[Ziman's formula (on r2SCAN's electron-phonon coupling, with PBEsol's spin-orbit correction)] In₂AuY [Cmcm, no. 63], spin-orbit: if heavy: rise of the phonon-limited resistivity with temperature at 300 K in r2SCAN, with any correction for spin-orbit coupling = 0.343 % per K
[Ziman's formula (on r2SCAN's electron-phonon coupling, with PBEsol's spin-orbit correction)] HgSc₂N [Cmcm, no. 63]: rise of the phonon-limited resistivity with temperature at 300 K in r2SCAN, with any correction for spin-orbit coupling = 0.425 % per K
[Ziman's formula (on r2SCAN's electron-phonon coupling, with PBEsol's spin-orbit correction)] InPtCa [Pnma, no. 62]: rise of the phonon-limited resistivity with temperature at 300 K in r2SCAN, with any correction for spin-orbit coupling = 0.348 % per K
[Ziman's formula (on r2SCAN's electron-phonon coupling, with PBEsol's spin-orbit correction)] Zr₅As₂Te₄ [R-3m, no. 166]: rise of the phonon-limited resistivity with temperature at 300 K in r2SCAN, with any correction for spin-orbit coupling = 0.358 % per K
[Ziman's formula (on r2SCAN's electron-phonon coupling, with PBEsol's spin-orbit correction)] HgBe₂Zr₂ [Cmmm, no. 65], spin-orbit: if heavy: rise of the phonon-limited resistivity with temperature at 300 K in r2SCAN, with any correction for spin-orbit coupling = 0.383 % per K
[Ziman's formula (on r2SCAN's electron-phonon coupling, with PBEsol's spin-orbit correction)] AuSc₃N [Imma, no. 74]: rise of the phonon-limited resistivity with temperature at 300 K in r2SCAN, with any correction for spin-orbit coupling = 0.377 % per K
[Ziman's formula (on r2SCAN's electron-phonon coupling, with PBEsol's spin-orbit correction)] Ga₂Ta₃ [P4/mbm, no. 127]: rise of the phonon-limited resistivity with temperature at 300 K in r2SCAN, with any correction for spin-orbit coupling = 0.359 % per K
[Ziman's formula (on r2SCAN's electron-phonon coupling, with PBEsol's spin-orbit correction)] MnP-type WP: rise of the phonon-limited resistivity with temperature at 300 K in r2SCAN, with any correction for spin-orbit coupling = 0.376 % per K
[Ziman's formula (on r2SCAN's electron-phonon coupling, with PBEsol's spin-orbit correction)] B33 HfNi [Cmcm]: rise of the phonon-limited resistivity with temperature at 300 K in r2SCAN, with any correction for spin-orbit coupling = 0.352 % per K
[Ziman's formula (on r2SCAN's electron-phonon coupling, with PBEsol's spin-orbit correction)] NiLuSi₂ [Cmcm, no. 63]: rise of the phonon-limited resistivity with temperature at 300 K in r2SCAN, with any correction for spin-orbit coupling = 0.381 % per K
[Ziman's formula (on r2SCAN's electron-phonon coupling, with PBEsol's spin-orbit correction)] NbHfB₂ [Amm2, no. 38]: rise of the phonon-limited resistivity with temperature at 300 K in r2SCAN, with any correction for spin-orbit coupling = 0.455 % per K
[Ziman's formula (on r2SCAN's electron-phonon coupling, with PBEsol's spin-orbit correction)] GaTa₄C₂ [Cmcm, no. 63]: rise of the phonon-limited resistivity with temperature at 300 K in r2SCAN, with any correction for spin-orbit coupling = 0.389 % per K
[Ziman's formula (on r2SCAN's electron-phonon coupling, with PBEsol's spin-orbit correction)] Ir₈Ta [I4/mmm, no. 139]: rise of the phonon-limited resistivity with temperature at 300 K in r2SCAN, with any correction for spin-orbit coupling = 0.358 % per K
[Ziman's formula (on r2SCAN's electron-phonon coupling, with PBEsol's spin-orbit correction)] Pd₅Hf [Cmmm, no. 65]: rise of the phonon-limited resistivity with temperature at 300 K in r2SCAN, with any correction for spin-orbit coupling = 0.356 % per K
[Ziman's formula (on r2SCAN's electron-phonon coupling, with PBEsol's spin-orbit correction)] SnTi₄C₃ [P6₃/mmc, no. 194]: rise of the phonon-limited resistivity with temperature at 300 K in r2SCAN, with any correction for spin-orbit coupling = 0.467 % per K
[Ziman's formula (on r2SCAN's electron-phonon coupling, with PBEsol's spin-orbit correction)] Be₂Pt [Fddd, no. 70]: rise of the phonon-limited resistivity with temperature at 300 K in r2SCAN, with any correction for spin-orbit coupling = 0.447 % per K
[Ziman's formula (on r2SCAN's electron-phonon coupling, with PBEsol's spin-orbit correction)] SnRh₇ [Fm-3m, no. 225]: rise of the phonon-limited resistivity with temperature at 300 K in r2SCAN, with any correction for spin-orbit coupling = 0.367 % per K
[Ziman's formula (on r2SCAN's electron-phonon coupling, with PBEsol's spin-orbit correction)] Sc₂SbS [Pnma, no. 62]: rise of the phonon-limited resistivity with temperature at 300 K in r2SCAN, with any correction for spin-orbit coupling = 0.382 % per K
[Ziman's formula (on r2SCAN's electron-phonon coupling, with PBEsol's spin-orbit correction)] PtSbTe [P3m1], spin-orbit: if heavy: rise of the phonon-limited resistivity with temperature at 300 K in r2SCAN, with any correction for spin-orbit coupling = 0.345 % per K
[Ziman's formula (on r2SCAN's electron-phonon coupling, with PBEsol's spin-orbit correction)] Sn₂Pd₂Mg [P-3m1, no. 164], spin-orbit: if heavy: rise of the phonon-limited resistivity with temperature at 300 K in r2SCAN, with any correction for spin-orbit coupling = 0.351 % per K
[Ziman's formula (on r2SCAN's electron-phonon coupling, with PBEsol's spin-orbit correction)] HfB₁₂ [Fm-3m, no. 225]: rise of the phonon-limited resistivity with temperature at 300 K in r2SCAN, with any correction for spin-orbit coupling = 0.372 % per K
[Ziman's formula (on r2SCAN's electron-phonon coupling, with PBEsol's spin-orbit correction)] SnRh₆W [P4/mmm, no. 123]: rise of the phonon-limited resistivity with temperature at 300 K in r2SCAN, with any correction for spin-orbit coupling = 0.365 % per K
[Ziman's formula (on r2SCAN's electron-phonon coupling, with PBEsol's spin-orbit correction)] GaHf₃C [Cmcm, no. 63]: rise of the phonon-limited resistivity with temperature at 300 K in r2SCAN, with any correction for spin-orbit coupling = 0.372 % per K
[Ziman's formula (on r2SCAN's electron-phonon coupling, with PBEsol's spin-orbit correction)] Zr₅Sb₃O [P6₃/mcm, no. 193]: rise of the phonon-limited resistivity with temperature at 300 K in r2SCAN, with any correction for spin-orbit coupling = 0.357 % per K